We ran r²SCAN+rVV10 on (Sc, W) co-doped monoclinic Hf₀.₅Zr₀.₅O₂ (P21/c) with 12.5% Sc and 6.25% W on the cation sites (fully relaxed, single Hf₁₃Zr₁₃Sc₄W₂O₆₄ SQS) and found that its mean Bader charge of Sc is 2.13 e, its mean Bader charge of Hf is 2.72 e, its mean Bader charge of Zr is 2.68 e, its mean Bader charge of W is 3.13 e and its mean Bader charge of O is -1.33 e. When an N dangling bond (backed by three Ga) near the interface of Al₂O₃ on GaN(0001) (1.1 Å into the GaN from interface 2, the N face, (000-1), of GaN against Al2O3, total charge 0, reaction: N• + H2 → N-H + H) is calculated with HSE (remark: one path at one site in one model; not checked against measurements), the reaction energy from separated reactants to separated products is -0.32 eV. When a nearest-neighbor S_O–Ta_Hf pair in monoclinic HfO₂ (#14) (lowest-energy configuration for each charge state) is calculated with r²SCAN (remark: the supercell may bias an open shell's anisotropy; not checked against measurements), the slope of the formation energy with tensile biaxial strain in the (001) plane (charge 0) is -242 meV/% and the slope of the formation energy with tensile strain under uniaxial stress along [100] (charge 0) is -17 meV/%. We ran PBE0-D3(BJ) on r²SCAN+rVV10 geometries on one Kr atom in amorphous MgSiO3 (at one cell's bottleneck, in a ring of 3 Mg, 6 Si and 9 O atoms, centred 1.11 Å from the nearest atom of the undisturbed glass, closest contact Kr to O 2.61 Å) (remark: not checked against measurements; a learned potential made the glass; bonds of the glass change; a lower path may be missing) and found that its barrier to permeation (highest point of the easiest path through the glass, relative to the free gas) is 4.24 eV and its barrier to diffusion (highest point of the easiest path through the glass, relative to the lowest site) is 3.16 eV.